Simulation summary

* GaNi₂O₄ in Imma, #74: r2SCAN atomic volume 9.9 A^3/atom
* MoNbN₂ in P6̄m2, #187: r2SCAN atomic volume 10.5 A^3/atom